Computed values

the gas-phase ligand exchange MoF6 + GeH4 → MoHF5 + GeH3F was studied in ωB97X-D3(BJ), where its Δ_rS(298 K, 1 bar) equals 37.1 J/(mol K) and its ΔZPE_rxn equals 5.4 kJ/mol.
the gas-phase reaction MoCl5 + SiH3NHSiH3 → Mo(N(SiH3)2)Cl4 + HCl (second reactant: a molecular model of an imide bridge; surface modeled: silicon nitride) was studied in ωB97X-D3(BJ), where its Δ_rS(298 K, 1 bar) equals -45.1 J/(mol K).